Simulation summary

Task: estimate the ωB97X-D3(BJ) result for gaseous Al(OEt)2⁺ (singlet, rearranged, cation of: diethoxoaluminium).
Answer: shortest aluminum–oxygen distance 1.612 Å

Task: estimate the PBE0-D3(BJ) result for gaseous Al(thd)3 (thd: 2,2,6,6-tetramethyl-3,5-heptanedionato).
Answer: minimum Al-O distance from the central atom to a ligand 1.872 Å, longest Al-O bond length, centre to ligand 1.878 Å, intrinsic atomic orbital (IAO) charge of the central Al atom 1.29 e and central-atom Al charge from Bader charge analysis 2.60 e

Q: What does ωB97X-D3(BJ) give for gaseous Al(O2CH)⁻ (doublet, rearranged, anion of: (formato)aluminium) (remark: the ion is at best metastable)?
A: The shortest aluminum–oxygen distance is 1.850 Å.

Q: What does PBE0-D3(BJ) give for gaseous [Al(OMe)3]2?
A: The minimum Al-O distance from the central atom to a ligand is 1.690 Å, the longest Al-O bond length, centre to ligand is 1.831 Å, the intrinsic atomic orbital (IAO) charge of the central Al atom is 1.43 e, the central-atom Al charge from Bader charge analysis is 2.55 e and the central atom–central atom distance is 2.768 Å.